DFT results

LiCu<sub>3</sub>Bi<sub>8</sub>Te<sub>2</sub> (space group R-3m)
functional: r²SCAN+rVV10
net moment: 0.00 μB/atom

LaLu<sub>3</sub>Pd<sub>2</sub> (space group P4/mmm)
functional: DFT-r2SCAN
net moment: 0.00 μB/atom

K2TiMoO6 (space group I4mm)
functional: DFT-r2SCAN
net moment: 0.00 μB/atom

SrZn<sub>2</sub>Sb<sub>2</sub> (space group P4/nmm)
functional: r²SCAN+rVV10
net moment: 0.00 μB/atom